Calculated properties

compound  symmetry  case  functional  remark  result
CsHS<sub>2</sub>O<sub>7</sub>  P-1  P<sub>O</sub> defect (site 7 of 7), substitution level 1/28  optB88-vdW  -  total spin moment per cell 1.001 Bohr magnetons; maximum atom-resolved spin moment 0.392 Bohr magnetons
InGa<sub>5</sub>Al<sub>2</sub>N<sub>8</sub>  C222  neutral N<sub>Ga</sub> defect (site 2 of 3), vs. pure elements, 32 atoms/cell  HSE06  doubtful: it includes the strain energy of another functional's geometry  formation energy 7.73 eV